Simulation summary

| Crystal | Space group | Case | Theory | Remark | Formation energy E_f [eV] |
|---|---|---|---|---|---|
| Ga₃AlP₃Sb | R3m, #160 | neutral point defect V_Sb, 32-atom cell, chemical potentials of the pure elements | r2SCAN | doubtful | 2.2 |
| Ag₂Cu | P4/mmm, #123 | neutral point defect Nᵢ, 24-atom supercell, Ag-rich conditions | HSE06 | doubtful: it includes the strain energy of another functional's geometry | 2.6 |